| Crystal | Case | Theory | Remark | Result |
|---|---|---|---|---|
| 3C-CSi | Mo atom occupying a Si lattice site, 3C polytype, charge 0, spin 1, about Td symmetry, nucleus: C with 3 Si at 1.87 Å and 1 Mo at 2.03 Å, 2.03 Å from the atom with the most spin, mean of 4 alike | r2SCAN on HSE06 geometries | in a test radical the isotropic part was over 25% off the all-electron value | isotropic ¹³C hyperfine coupling a -9.86 MHz; axial ¹³C hyperfine coupling b (A∥ = a + 2b) -0.26 MHz |
| m-HfO₂ | defect pair of a Sc atom occupying a Hf lattice site and Cu at an interstitial site, net spin 1 μB at charge +1 and 0 μB at charge 0 | r2SCAN meta-GGA | this method missed its lab check | transition level above valence band (+1/0) 2.09 eV; transition level below conduction band (+1/0) 2.50 eV |
| diffusion of the pair of substitutional Cu and a vacancy on Ta sites along the (0001) twin boundary in WC-type TaN | - | GGA-PBEsol | not checked against measurements; not relaxed in its magnetic state | migration barrier in the easiest direction minus the bulk's -0.05 eV; migration barrier in the easiest direction minus the bulk's, plus the segregation energy -1.42 eV |
| Ta₂O₅ glass | one Ne atom, at one cell's lowest site, centred 2.38 Å from the nearest atom of the undisturbed glass, closest contact Ne to O 2.49 Å | r2SCAN+rVV10 | not checked against measurements; a learned potential made the glass | solution energy (from the free gas, negative if bound) 0.00 eV; zero-point correction to the solution energy 0.03 eV |